Computed values

r2SCAN meta-GGA predicts that LaSnO (P4/nmm) has a calculated density of 6.20 g/cm3, an E_hull (compound itself excluded from the hull) of 43 meV/atom, an atomisation energy per atom of 5.65 eV per atom and a Fermi-level density of states of 0.24 per eV per atom.
r2SCAN meta-GGA gives cubic ordered In0.25Al0.75As (P-43m) a calculated density of 4.26 g/cm3, an E_hull (compound itself excluded from the hull) of 11 meV/atom and an atomisation energy per atom of 3.64 eV per atom.
r2SCAN meta-GGA predicts that cubic LiMgSn (F-43m) has a calculated density of 3.33 g/cm3, an E_hull (compound itself excluded from the hull) of 133 meV/atom, an atomisation energy per atom of 2.39 eV per atom and a Fermi-level density of states of 0.54 per eV per atom.
r²SCAN+rVV10 gives Be2C (Fm-3m) a calculated density of 2.46 g/cm3, an E_hull (compound itself excluded from the hull) of -282 meV/atom and an atomisation energy per atom of 5.45 eV per atom. Measurements on it find a density of 2.42 g/cm³ and a cohesive energy of 5.12 eV per atom (cubic, atomization energy from thermochemical data at 298 K).
r²SCAN+rVV10 gives monoclinic Ho2RhCu (P21/m) a calculated density of 10.08 g/cm3, an E_hull (compound itself excluded from the hull) of -4 meV/atom and a Fermi-level density of states of 0.67 per eV per atom.
r²SCAN+rVV10 gives Mg2Sn2Sb3P (C2) a calculated density of 4.48 g/cm3, an E_hull (compound itself excluded from the hull) of 83 meV/atom and an atomisation energy per atom of 3.04 eV per atom.
r²SCAN+rVV10 predicts that defect chalcopyrite CdAl2Te4 has a calculated density of 4.97 g/cm3, an E_hull (compound itself excluded from the hull) of -26 meV/atom and an atomisation energy per atom of 3.25 eV per atom. As measured, CdAl2Te4 (I-4) has a density of 5.1 g/cm³ (defect chalcopyrite, structure assignment uncertain).
r²SCAN+rVV10 gives CuAlGeTe4 (I-4) a calculated density of 5.48 g/cm3, an E_hull (compound itself excluded from the hull) of -2 meV/atom and an atomisation energy per atom of 3.37 eV per atom.
r²SCAN+rVV10 gives 24R-silicon carbide (R3m) a calculated density of 3.23 g/cm3, an E_hull (compound itself excluded from the hull) of -324 meV/atom and an atomisation energy per atom of 6.59 eV per atom. Experiment gives SiC (phase not stated) a density of 3.2 g/cm³ (fiber) and a cohesive energy of 1230 kJ/mol (298 K, enthalpy of atomization at 25 C).
r2SCAN meta-GGA gives rock salt zinc oxide a calculated density of 6.96 g/cm3, an E_hull (compound itself excluded from the hull) of 103 meV/atom and an atomisation energy per atom of 3.69 eV per atom. As measured, ZnO (Fm-3m) has a density of 6.91 g/cm³ (rock salt). As measured, ZnO (P63mc) has a cohesive energy of 174 kcal/mol, or 3.77 eV per atom.
r2SCAN meta-GGA gives monoclinic La2Pt4B (C2/m) a calculated density of 13.39 g/cm3, an E_hull (compound itself excluded from the hull) of 136 meV/atom, an atomisation energy per atom of 6.19 eV per atom and a Fermi-level density of states of 0.54 per eV per atom.
r²SCAN+U gives alpha-ferric oxide a calculated density of 5.23 g/cm3 and an E_hull (compound itself excluded from the hull) of -110 meV/atom. Measurements on it find a density of 5.26 g/cm³ (hematite, specific gravity).
r²SCAN+U+rVV10 predicts that tetragonal PdV2O6 (P42/mnm) has a calculated density of 5.60 g/cm3 and an E_hull (compound itself excluded from the hull) of 58 meV/atom.
r2SCAN meta-GGA gives orthorhombic Tb2CuGe3 (Fmmm) a calculated density of 8.35 g/cm3, an E_hull (compound itself excluded from the hull) of 12 meV/atom and a Fermi-level density of states of 0.25 per eV per atom.
r2SCAN meta-GGA predicts that cubic Ca3Ir4Ge4 (I-43m) has a calculated density of 8.99 g/cm3, an E_hull (compound itself excluded from the hull) of -1 meV/atom, an atomisation energy per atom of 5.32 eV per atom and a Fermi-level density of states of 0.59 per eV per atom.
r2SCAN meta-GGA predicts that triclinic Sm3AuO6 (P-1) has a calculated density of 8.55 g/cm3 and an E_hull (compound itself excluded from the hull) of -11 meV/atom.
r²SCAN+rVV10 predicts that Heusler Ru2TaGa (Fm-3m) has a calculated density of 13.03 g/cm3, an atomisation energy per atom of 6.81 eV per atom and a Fermi-level density of states of 0.017 per eV per atom.
r²SCAN+rVV10 gives monoclinic Sr3Ge2O7 (P21/m) a calculated density of 4.62 g/cm3, an E_hull (compound itself excluded from the hull) of 129 meV/atom and an atomisation energy per atom of 5.40 eV per atom.
r2SCAN meta-GGA predicts that Ga(IO3)3 (P63) has a calculated density of 5.15 g/cm3, an E_hull (compound itself excluded from the hull) of -44 meV/atom and an atomisation energy per atom of 3.10 eV per atom.
r2SCAN meta-GGA predicts that hexagonal Ga2V3O8 (P63mc) has a calculated density of 5.22 g/cm3, an E_hull (compound itself excluded from the hull) of 12 meV/atom and an atomisation energy per atom of 5.70 eV per atom.
r²SCAN+D4 predicts that SbSiTe3 (R-3) has a calculated density of 5.40 g/cm3 and an E_hull (compound itself excluded from the hull) of -22 meV/atom.
r2SCAN meta-GGA predicts that hexagonal TmPdSn (P-62m) has a calculated density of 10.40 g/cm3, an E_hull (compound itself excluded from the hull) of -103 meV/atom and a Fermi-level density of states of 0.37 per eV per atom.
r²SCAN+rVV10 predicts that cubic indium nitride (F-43m) (NM calculation) has a calculated density of 6.91 g/cm3, an atomisation energy per atom of 3.86 eV per atom and a Fermi-level density of states of 0.002 per eV per atom. In the lab, InN (P63mc) shows a cohesive energy of 3.86 eV per atom (heats of formation). In the lab, InN (cubic, F-43m) shows a density of 6.97 g/cm³ (X-ray).
r²SCAN+U gives triclinic Na3CoO3 (P-1) a calculated density of 3.07 g/cm3 and an E_hull (compound itself excluded from the hull) of -12 meV/atom.
r2SCAN meta-GGA gives monoclinic RbAgZrTe3 (P21/m) a calculated density of 5.54 g/cm3, an E_hull (compound itself excluded from the hull) of -10 meV/atom and an atomisation energy per atom of 3.65 eV per atom.
r2SCAN meta-GGA predicts that triclinic Sr4BiV6WO22 (P1) has a calculated density of 4.91 g/cm3, an E_hull (compound itself excluded from the hull) of 72 meV/atom and an atomisation energy per atom of 5.89 eV per atom.
r²SCANh predicts that cubic In31SiN32 (Pm-3m) has a calculated density of 8.44 g/cm3 and an E_hull (compound itself excluded from the hull) of 221 meV/atom.
r²SCAN+rVV10 gives monoclinic ZnBe2Te3 (Cc) a calculated density of 5.34 g/cm3, an E_hull (compound itself excluded from the hull) of 9 meV/atom and an atomisation energy per atom of 3.30 eV per atom.
r2SCAN meta-GGA predicts that rhombohedral ordered Cd0.8Zn0.2S (R3m) has a calculated density of 4.64 g/cm3, an E_hull (compound itself excluded from the hull) of 24 meV/atom and an atomisation energy per atom of 2.86 eV per atom.
r²SCAN+rVV10 predicts that hexagonal CsMo3Te3 (P63/m) has a calculated density of 6.52 g/cm3, an E_hull (compound itself excluded from the hull) of -47 meV/atom and an atomisation energy per atom of 4.36 eV per atom.
r²SCAN+rVV10 gives cubic vanadium arsenide (F-43m) a calculated density of 4.62 g/cm3, an atomisation energy per atom of 4.08 eV per atom and a Fermi-level density of states of 0.312 per eV per atom. In experiments on VAs (Pnma), the density is 6.28 g/cm³.
DFT (PBEsol) gives hexagonal LaGa2 (P6/mmm) a calculated density of 6.67 g/cm3, an E_hull (compound itself excluded from the hull) of -56 meV/atom and a Fermi-level density of states of 0.53 per eV per atom.